Simulation summary

Within transition-state theory on r2SCAN+rVV10, H2O adsorbed on a full inhibitor layer of trimethoxy(phenyl)silane (bound by SiPh(OMe)3 + H* → SiC8H11O2* + CH4O; 2.1 per nm²) on a-SiO2 (4.1 OH/nm²) (1.45 nm² cell) (remark: this method missed its lab check on layers' densities and losses; one patch of a glass that a learned potential made; the slab has a lower form) is found to have an Arrhenius activation energy of molecular desorption at 250 °C of 0.65 eV, a log10 of the prefactor of molecular desorption in s⁻¹ at 250 °C of 16.5, a log10 k_des (k_des in s⁻¹) for desorption of the intact molecule at 150 °C of 8.8, a log10 k_des (k_des in s⁻¹) for desorption of the intact molecule at 250 °C of 10.3, a log10 k_des (k_des in s⁻¹) for desorption of the intact molecule at 350 °C of 11.3 and a log10 k_des (k_des in s⁻¹) for desorption of the intact molecule at 450 °C of 12.0.
Within transition-state theory on HSE06-D3(BJ)//r2SCAN+rVV10, the reaction Hf(MeCp)2Me(OMe) → Hf(MeCp)2(OMe)* + Me* (Hf(MeCp)2Me(OMe) = methoxo(methyl)bis(methylcyclopentadienyl)hafnium) on amorphous HfO2 surface with 6.7 F atoms per nm² (1.19 nm² cell, gas at 10 Pa) (remark: r2SCAN+rVV10 missed its lab check on sticking probabilities; a lower path may exist; crowded by its periodic images; one patch of a glass that a learned potential made; the product can fall back, so it assumes a further step that takes 1 s; the slab has a lower form) is found to have a log10 of the net turnover frequency in s⁻¹ at 150 °C, neglecting competing reactions of -4.6, a log10 of the net turnover frequency in s⁻¹ at 250 °C, neglecting competing reactions of -3.6, a log10 of the net turnover frequency in s⁻¹ at 350 °C, neglecting competing reactions of -3.2 and a log10 of the net turnover frequency in s⁻¹ at 450 °C, neglecting competing reactions of -4.6.
Within optB88-vdW//r2SCAN+rVV10, MoF6 adsorbed on TiN(111) slab with NH groups filling all the positions that would continue the N sublattice (0.93 nm² cell) (remark: not checked against measurements; crowded by its periodic images; the adsorbed molecule is an ion) is found to have an adsorption energy for molecular (undissociated) adsorption, negative if favorable of -1.83 eV.
Within transition-state theory on r2SCAN+rVV10, the reaction [C6H6N]* + CoCp2 → C5H5* + [C6H6N]Co(C5H5)* (CoCp2 = bis(cyclopentadienyl)cobalt) at a full inhibitor layer of aniline (bound by aniline → C6H6N* + ½ H2; 1.9 per nm²) on bare Ru(0001) (1.57 nm² cell, gas at 10 Pa) (remark: not checked against measurements; the product can fall back, so it assumes a further step that takes 1 s; with estimated vibrations) is found to have a log10 of the net turnover frequency in s⁻¹ at 150 °C, neglecting competing reactions of -2.3, a log10 of the net turnover frequency in s⁻¹ at 250 °C, neglecting competing reactions of -4.7 and a log10 of the net turnover frequency in s⁻¹ at 350 °C, neglecting competing reactions of -6.3.
Within r2SCAN+rVV10, the reaction MoCl5 → MoCl4* + Cl* at a full inhibitor layer of butylsilane (bound by SiH3(nBu) → SiC4H11* + ½ H2; 4.7 per nm²) on clean W(110) (1.48 nm² cell) (remark: other bonds change too; the inhibitors move aside, over an unknown barrier) is found to have a Mo–Cl distance between the reacting atoms in the transition state of 3.39 Å, a Mo–W distance between the reacting atoms in the transition state of 2.86 Å and a Cl–W distance between the reacting atoms in the transition state of 2.39 Å.
The reaction AlMe2(OiPr) → AlMe(OiPr)* + Me* (AlMe2(OiPr) = isopropoxodimethylaluminium) at a full inhibitor layer of acetylacetone (enol) (bound by Hacac → C5H7O2* + ½ H2; 2.7 per nm²) on clean Cu(111) (1.48 nm² cell, gas at 10 Pa) was studied in transition-state theory on optB88-vdW//r2SCAN+rVV10 (remark: not checked against measurements; from a constrained structure, not a true saddle; the inhibitors move aside, over an unknown barrier; the product can fall back, so it assumes a further step that takes 1 s; the top may be a constrained point on the way into the layer; with estimated vibrations), where its log10 of the net turnover frequency in s⁻¹ at 150 °C, neglecting competing reactions equals -3.1 and its log10 of the net turnover frequency in s⁻¹ at 250 °C, neglecting competing reactions equals -2.6.
MoCl5 adsorbed on a full inhibitor layer of (dimethylamino)trimethylsilane (bound by SiMe3(NMe2) → SiC3H9* + C2H6N*; 1.1 per nm²) on Mo(110) with a (2×1) overlayer of 0.5 ML O in threefold hollow sites (1.82 nm² cell) was studied in optB88-vdW//r2SCAN+rVV10 (remark: not checked against measurements), where its adsorption energy for molecular (undissociated) adsorption, negative if favorable equals -2.52 eV.
Within optB88-vdW//r2SCAN+rVV10, the reaction O-H* + MoO2Cl2 → O-MoO2Cl* + HCl at a full inhibitor layer of butylsilane (bound by SiH3(nBu) + H* → SiC4H11* + H2; 2.7 per nm²) on a-Al2O3 (7.2 OH/nm²) (1.11 nm² cell) (remark: not checked against measurements; one patch of a glass that a learned potential made; the slab has a lower form) is found to have a transition-state energy referenced to the reactants at infinite separation of -0.44 eV, an activation energy from the adsorbed state of 0.39 eV, an E(adsorbed products) − E(separated reactants) of -0.78 eV and an energy of the separated products relative to the separated reactants of -0.34 eV.
The reaction Mo(NtBu)2(NMe2)2 → Mo(NtBu)(NMe2)2* + NtBu* (Mo(NtBu)2(NMe2)2 = bis(tert-butylimido)bis(dimethylamido)molybdenum) on clean Co(0001) (1.47 nm² cell) was studied in RPBE//r2SCAN+rVV10 (remark: not checked against measurements), where its E(adsorbed products) − E(separated reactants), with the surface annealed equals 0.43 eV.